First-principles data

According to r2SCAN, the hafnium zirconium nickel germanide HfZr3Ni4Ge4 [Pm] has a mean separation ⟨d⟩ between hafnium and its 16 closest neighbors of 3.036 Å and a mean separation ⟨d⟩ between zirconium and its 16 closest neighbors of 3.046 Å.